Calculated properties

We ran r²SCAN on Ca3PdAu2Sn3 [No. 189] and found that its density of states at the Fermi energy is 0.60 per eV per atom.